First-principles data

- CuNi2Te2 in Pmm2: r2SCAN meta-GGA B0 86 GPa
- In₂CuPt₂Zr₃Sb in I-4m2, no. 119: r2SCAN meta-GGA B0 129 GPa
- SrBi3 in Pm-3m: r2SCAN meta-GGA B0 46 GPa
- NbRaO₃ in Pm-3m, no. 221: r2SCAN meta-GGA B0 181 GPa
- MgB₁₂H₁₂ in R-3, no. 148: r2SCAN meta-GGA B0 12 GPa
- ZnCd₂MgTe₄ in I-4, no. 82: r2SCAN meta-GGA B0 42 GPa
- V₂SrO₆ in Pbcn, no. 60: r2SCAN meta-GGA B0 100 GPa
- AlMgLuCaLi₂N₄ in Pc, no. 7: r2SCAN meta-GGA B0 132 GPa